Calculated properties

With r2SCAN+rVV10, we obtain for BiGa2BaAs (space group P21/m) an elastic shear modulus of 29 GPa and an E-modulus of 73 GPa.